Compound & Space group & Theory & Result \\
\hline
K3SbS4 & I-43m, cubic & DD-RSH-CAM with spin-orbit coupling & calculated excess of the least direct gap over the band gap by DD-RSH-CAM 0.18 eV \\
H4OGe2Br2 & R3m, rhombohedral & r2SCAN+rVV10 & energy above competing phases 72 meV/atom \\